Simulation summary

Crystal, Symmetry, Theory, Remark, Result
Zr3ZnN, Pm-3m, r2SCAN meta-GGA, -, states at the Fermi level 0.45 per eV per atom
TaCoIrZn, F-43m, r2SCAN meta-GGA, -, "sizes of spin moments (with spin-orbit coupling, Co) 1.52 μB"
LaYCo, Cm, r2SCAN meta-GGA, -, bulk modulus 38 GPa
C8H5N5, P-1, r2SCAN+rVV10 shifted to the HSE06 gap, -, onset of direct absorption at 1 per μm 4.38 eV; calculated onset above band gap 0.02 eV; onset of direct absorption at 10 per μm 4.41 eV; direct absorption at 589 nm 0.00 per μm; efficiency of an ideal solar cell 0.5 μm thick by direct absorption 0.0 %
CsCuO2, Cmcm, r2SCAN meta-GGA, -, shear modulus 13.0 GPa; Young's modulus 34.6 GPa; Poisson ratio 0.34; density 4.33 g/cm³; hydrostatic bulk modulus 29.7 GPa; universal anisotropy index 5.1
C6H8O2, C2/m, r2SCAN+rVV10 shifted to the HSE06 gap, -, onset of direct absorption at 1 per μm 7.31 eV; calculated onset above band gap 0.44 eV; onset of direct absorption at 10 per μm 7.97 eV; direct absorption at 589 nm 0.00 per μm; efficiency of an ideal solar cell 0.5 μm thick by direct absorption 0.0 %
samarium calcium oxyborate, Cm, r2SCAN shifted to the HSE06 gap, 4f levels left out, onset of direct absorption at 1 per μm 6.87 eV; calculated onset above band gap 0.71 eV; onset of direct absorption at 10 per μm 7.42 eV; direct absorption at 589 nm 0.00 per μm; efficiency of an ideal solar cell 0.5 μm thick by direct absorption 0.0 %
Hf2MnRu, Fm-3m, r2SCAN meta-GGA, -, "electrons per atom (filled shells, Hf 5d) 3.0; band centre from the Fermi level (filled shells, Hf 5d) -2.43 eV; electrons per atom (filled shells, Mn 3d) 5.9; band centre from the Fermi level (filled shells, Mn 3d) -1.77 eV; electrons per atom (filled shells, Ru 4d) 7.3; band centre from the Fermi level (filled shells, Ru 4d) -2.74 eV"